Simulation summary

Cs2SnBrClI4 (space group I4mm) (+1.5% biaxial strain in the (001) plane) was studied in DFT (PBEsol) (remark: doubtful), where its directionally averaged hole effective mass (harmonic mean) equals 0.756 m_e. SnHfO3 (space group R-3) (+1.5% biaxial strain in the (0001) plane) was studied in rev-vdW-DF2, where its directionally averaged hole effective mass (harmonic mean) equals 0.615 m_e, its strain energy equals 4.617 meV/atom and its average in-plane stress (tensile positive) equals 2.901 GPa.